Simulation summary

With PBEsol+SOC, we obtain for FrCsAgScCl6 [F-43m] a single-crystal elastic constant C44 of 11.90 GPa, a Voigt-Reuss-Hill Poisson ratio ν_VRH of 0.342, a longitudinal sound velocity v_l (polycrystalline) of 3.292 km s⁻¹, a transverse wave speed c_T in a polycrystalline solid of 1.613 km s⁻¹ and a Debye characteristic temperature from elastic data of 178.2 K.
Calculations on GaLiSi [P6_3/mmc] with PET-MAD-S 1.6 (machine-learned potential) yield a single-crystal elastic constant C44 of 6.72 GPa, a Voigt-Reuss-Hill Poisson ratio ν_VRH of 0.285, a longitudinal sound velocity v_l (polycrystalline) of 4.971 km s⁻¹, a transverse wave speed c_T in a polycrystalline solid of 2.726 km s⁻¹ and a Debye characteristic temperature from elastic data of 339.6 K.
Calculations on BaMgAu2Ga [I-4m2] with PET-OMat-S (machine-learned potential) yield a single-crystal elastic constant C44 of 21.88 GPa, a Voigt-Reuss-Hill Poisson ratio ν_VRH of 0.360, a longitudinal sound velocity v_l (polycrystalline) of 2.863 km s⁻¹, a transverse wave speed c_T in a polycrystalline solid of 1.338 km s⁻¹ and a Debye characteristic temperature from elastic data of 153.9 K.
Calculations on LiIn2BiI6 [R3] with PET-MAD-S 1.6 (machine-learned potential) yield a single-crystal elastic constant C44 of 3.36 GPa, a Voigt-Reuss-Hill Poisson ratio ν_VRH of 0.311, a longitudinal sound velocity v_l (polycrystalline) of 1.730 km s⁻¹, a transverse wave speed c_T in a polycrystalline solid of 0.906 km s⁻¹ and a Debye characteristic temperature from elastic data of 84.71 K.
With SevenNet-l3i5 (machine-learned potential), we obtain for LaY2Al9 [R-3m] a single-crystal elastic constant C44 of 20.48 GPa, a Voigt-Reuss-Hill Poisson ratio ν_VRH of 0.370, a longitudinal sound velocity v_l (polycrystalline) of 5.084 km s⁻¹, a transverse wave speed c_T in a polycrystalline solid of 2.309 km s⁻¹ and a Debye characteristic temperature from elastic data of 284.1 K.
Calculations on RbNa2OCl [P4/mbm] with DFT (PBEsol) yield a single-crystal elastic constant C44 of 9.72 GPa, an ω_max(Γ) of the simulation cell of 354.4 cm^-1, a median of the energy distribution of optical transitions of 7.288 eV, a Voigt-Reuss-Hill Poisson ratio ν_VRH of 0.194, a longitudinal sound velocity v_l (polycrystalline) of 4.030 km s⁻¹ and a transverse wave speed c_T in a polycrystalline solid of 2.482 km s⁻¹.
Calculations on Si5Sn3 [R3m] with MACE-MPA-0 (machine-learned potential) yield a single-crystal elastic constant C44 of 25.99 GPa, a Voigt-Reuss-Hill Poisson ratio ν_VRH of 0.327, a calculated Vickers hardness (empirical relation) of 4.289 GPa, a longitudinal sound velocity v_l (polycrystalline) of 5.247 km s⁻¹, a transverse wave speed c_T in a polycrystalline solid of 2.661 km s⁻¹ and a Debye characteristic temperature from elastic data of 300.9 K.
Calculations on MoNiTi2 [Fm-3m] with r2SCAN meta-GGA yield a single-crystal elastic constant C44 of 71.80 GPa, a Voigt-Reuss-Hill Poisson ratio ν_VRH of 0.299, a longitudinal sound velocity v_l (polycrystalline) of 6.320 km s⁻¹, a transverse wave speed c_T in a polycrystalline solid of 3.383 km s⁻¹ and a Debye characteristic temperature from elastic data of 462.0 K.
Calculations on GeSnSr4 [R-3m] with PET-OMAD-S (machine-learned potential) yield a single-crystal elastic constant C44 of 17.73 GPa, a Voigt-Reuss-Hill Poisson ratio ν_VRH of 0.268, a longitudinal sound velocity v_l (polycrystalline) of 3.414 km s⁻¹, a transverse wave speed c_T in a polycrystalline solid of 1.922 km s⁻¹ and a Debye characteristic temperature from elastic data of 188.4 K.
Calculations on Li2NbO6P [R-3] with SevenNet-0 (machine-learned potential) yield a single-crystal elastic constant C44 of 136.3 GPa, a Voigt-Reuss-Hill Poisson ratio ν_VRH of 0.230, a longitudinal sound velocity v_l (polycrystalline) of 8.956 km s⁻¹, a transverse wave speed c_T in a polycrystalline solid of 5.301 km s⁻¹ and a Debye characteristic temperature from elastic data of 835.3 K.
Calculations on HgS3SeZn3 [P3m1] with Stillinger-Weber (force field) yield a single-crystal elastic constant C44 of 26.84 GPa, a Voigt-Reuss-Hill Poisson ratio ν_VRH of 0.338, a longitudinal sound velocity v_l (polycrystalline) of 4.727 km s⁻¹, a transverse wave speed c_T in a polycrystalline solid of 2.336 km s⁻¹ and a Debye characteristic temperature from elastic data of 279.0 K.
Calculations on AuIRb2 [Fm-3m] with DFT (PBEsol) yield a single-crystal elastic constant C44 of 7.14 GPa, a Voigt-Reuss-Hill Poisson ratio ν_VRH of 0.266, a longitudinal sound velocity v_l (polycrystalline) of 2.142 km s⁻¹, a transverse wave speed c_T in a polycrystalline solid of 1.210 km s⁻¹ and a Debye characteristic temperature from elastic data of 119.8 K.
With HSE06 hybrid DFT, we obtain for CoGaIr2 [P4/mmm] (remark: not the ground state; doubtful) a single-crystal elastic constant C44 of 109.8 GPa, a Voigt-Reuss-Hill Poisson ratio ν_VRH of 0.356, a longitudinal sound velocity v_l (polycrystalline) of 4.764 km s⁻¹, a transverse wave speed c_T in a polycrystalline solid of 2.250 km s⁻¹ and a Debye characteristic temperature from elastic data of 316.7 K.
With PET-OMat-S (machine-learned potential), we obtain for AlCo2Cu2 [I4/mmm] a single-crystal elastic constant C44 of 127.1 GPa, a Voigt-Reuss-Hill Poisson ratio ν_VRH of 0.345, a longitudinal sound velocity v_l (polycrystalline) of 5.439 km s⁻¹, a transverse wave speed c_T in a polycrystalline solid of 2.643 km s⁻¹ and a Debye characteristic temperature from elastic data of 391.1 K.
With MACE-MPA-0 (machine-learned potential), we obtain for CaCuGa2Ge [I4mm] a single-crystal elastic constant C44 of 32.16 GPa, a Voigt-Reuss-Hill Poisson ratio ν_VRH of 0.285, a longitudinal sound velocity v_l (polycrystalline) of 4.228 km s⁻¹, a transverse wave speed c_T in a polycrystalline solid of 2.317 km s⁻¹ and a Debye characteristic temperature from elastic data of 288.4 K.
With r²SCAN+D3(BJ), we obtain for ClFGdI [R3m] a single-crystal elastic constant C44 of 6.40 GPa, a maximum spin magnetic moment on a single atom of 6.947 Bohr magnetons and a Voigt-Reuss-Hill Poisson ratio ν_VRH of 0.285.
With DFT (PBEsol), we obtain for BaHgNaSb [F-43m] a single-crystal elastic constant C44 of 10.79 GPa, a Voigt-Reuss-Hill Poisson ratio ν_VRH of 0.316, a longitudinal sound velocity v_l (polycrystalline) of 2.662 km s⁻¹, a transverse wave speed c_T in a polycrystalline solid of 1.381 km s⁻¹ and a Debye characteristic temperature from elastic data of 146.5 K.
With MACE-MPA-0 (machine-learned potential), we obtain for Rb2AgNbO4 [I-4] a single-crystal elastic constant C44 of 11.45 GPa, an ω_max(Γ) of the simulation cell of 740.9 cm^-1, a Voigt-Reuss-Hill Poisson ratio ν_VRH of 0.387, a longitudinal sound velocity v_l (polycrystalline) of 3.312 km s⁻¹, a transverse wave speed c_T in a polycrystalline solid of 1.422 km s⁻¹ and a Debye characteristic temperature from elastic data of 173.3 K.
Calculations on TaPt2 [I4/mmm] with PET-OMAD-S (machine-learned potential) yield a single-crystal elastic constant C44 of 101.7 GPa and a Voigt-Reuss-Hill Poisson ratio ν_VRH of 0.384.
Calculations on Pb5S3Se2 [R-3m] with SevenNet-l3i5 (machine-learned potential) yield a single-crystal elastic constant C44 of 34.84 GPa, a Voigt-Reuss-Hill Poisson ratio ν_VRH of 0.297, a longitudinal sound velocity v_l (polycrystalline) of 3.266 km s⁻¹, a transverse wave speed c_T in a polycrystalline solid of 1.755 km s⁻¹ and a Debye characteristic temperature from elastic data of 191.5 K.
Calculations on Bi2Cs2K2Zn [R-3m] with SevenNet-0 (machine-learned potential) yield a single-crystal elastic constant C44 of 1.02 GPa, a Voigt-Reuss-Hill Poisson ratio ν_VRH of 0.332, a longitudinal sound velocity v_l (polycrystalline) of 1.630 km s⁻¹, a transverse wave speed c_T in a polycrystalline solid of 0.817 km s⁻¹ and a Debye characteristic temperature from elastic data of 72.49 K.
Calculations on Cd4S6SeZn3 [R3m] with SevenNet-l3i5 (machine-learned potential) yield a single-crystal elastic constant C44 of 14.28 GPa, a Voigt-Reuss-Hill Poisson ratio ν_VRH of 0.362, a longitudinal sound velocity v_l (polycrystalline) of 4.202 km s⁻¹, a transverse wave speed c_T in a polycrystalline solid of 1.955 km s⁻¹ and a Debye characteristic temperature from elastic data of 227.2 K.
Calculations on HgSeTe4Zn4 [R3m] with DFT (PBEsol) yield a single-crystal elastic constant C44 of 18.98 GPa, a Voigt-Reuss-Hill Poisson ratio ν_VRH of 0.314, a longitudinal sound velocity v_l (polycrystalline) of 3.534 km s⁻¹, a transverse wave speed c_T in a polycrystalline solid of 1.841 km s⁻¹ and a Debye characteristic temperature from elastic data of 202.0 K.
With DFT (PBEsol), we obtain for AgAsIn2S2 [I-4m2] a single-crystal elastic constant C44 of 23.94 GPa, a Voigt-Reuss-Hill Poisson ratio ν_VRH of 0.358, a longitudinal sound velocity v_l (polycrystalline) of 4.035 km s⁻¹, a transverse wave speed c_T in a polycrystalline solid of 1.897 km s⁻¹ and a Debye characteristic temperature from elastic data of 216.5 K.
With PET-MAD-S 1.6 (machine-learned potential), we obtain for H6IrNaSr [P3m1] a single-crystal elastic constant C44 of 8.49 GPa, a Voigt-Reuss-Hill Poisson ratio ν_VRH of 0.274, a longitudinal sound velocity v_l (polycrystalline) of 3.171 km s⁻¹, a transverse wave speed c_T in a polycrystalline solid of 1.768 km s⁻¹ and a Debye characteristic temperature from elastic data of 260.3 K.
Calculations on AgAs2AuBa2 [P-6m2] with PET-OMat-S (machine-learned potential) yield a single-crystal elastic constant C44 of 23.59 GPa, a Voigt-Reuss-Hill Poisson ratio ν_VRH of 0.257, a longitudinal sound velocity v_l (polycrystalline) of 3.485 km s⁻¹, a transverse wave speed c_T in a polycrystalline solid of 1.992 km s⁻¹ and a Debye characteristic temperature from elastic data of 215.9 K.
With PET-MAD-S 1.6 (machine-learned potential), we obtain for CsH5Rb4 [R-3m] a single-crystal elastic constant C44 of 11.79 GPa, a Voigt-Reuss-Hill Poisson ratio ν_VRH of 0.192, a longitudinal sound velocity v_l (polycrystalline) of 2.884 km s⁻¹, a transverse wave speed c_T in a polycrystalline solid of 1.782 km s⁻¹ and a Debye characteristic temperature from elastic data of 193.4 K.
Calculations on AsGa4P2Sb [P3m1] with GFN1-xTB (tight binding) yield a single-crystal elastic constant C44 of 23.06 GPa, a Voigt-Reuss-Hill Poisson ratio ν_VRH of 0.307, a calculated Vickers hardness (empirical relation) of 4.178 GPa, a longitudinal sound velocity v_l (polycrystalline) of 4.652 km s⁻¹, a transverse wave speed c_T in a polycrystalline solid of 2.457 km s⁻¹ and a Debye characteristic temperature from elastic data of 282.2 K.
Calculations on Ba2Br6KTl [R3] with PET-MAD-S 1.6 (machine-learned potential) yield a single-crystal elastic constant C44 of 5.48 GPa, a Voigt-Reuss-Hill Poisson ratio ν_VRH of 0.388, a longitudinal sound velocity v_l (polycrystalline) of 2.340 km s⁻¹, a transverse wave speed c_T in a polycrystalline solid of 1.001 km s⁻¹ and a Debye characteristic temperature from elastic data of 96.35 K.
Calculations on Au2CaP2Sr [P-3m1] with DFT (PBEsol) yield a single-crystal elastic constant C44 of 33.11 GPa, a Voigt-Reuss-Hill Poisson ratio ν_VRH of 0.264, a longitudinal sound velocity v_l (polycrystalline) of 4.182 km s⁻¹, a transverse wave speed c_T in a polycrystalline solid of 2.368 km s⁻¹ and a Debye characteristic temperature from elastic data of 282.8 K.
With MACE-MPA-0 (machine-learned potential), we obtain for HfNNb2 [P4/nmm] a single-crystal elastic constant C44 of 20.06 GPa, a Voigt-Reuss-Hill Poisson ratio ν_VRH of 0.401, a longitudinal sound velocity v_l (polycrystalline) of 5.119 km s⁻¹, a transverse wave speed c_T in a polycrystalline solid of 2.085 km s⁻¹ and a Debye characteristic temperature from elastic data of 284.3 K.
Calculations on C4Ge3Ti [P3m1] with PET-MAD-S 1.6 (machine-learned potential) yield a single-crystal elastic constant C44 of 76.40 GPa, a Voigt-Reuss-Hill Poisson ratio ν_VRH of 0.229, a longitudinal sound velocity v_l (polycrystalline) of 7.620 km s⁻¹, a transverse wave speed c_T in a polycrystalline solid of 4.520 km s⁻¹ and a Debye characteristic temperature from elastic data of 645.9 K.